Calculated properties

Q: What does GAM give for FeSbO4 [I41md]?
A: The calculated direct band gap is 0.920 eV.

Task: estimate the optB88-vdW result for NaSSeY [R3m, rhombohedral] (+3% shear, axes [0001] and [1-100]).
Answer: calculated direct band gap 2.819 eV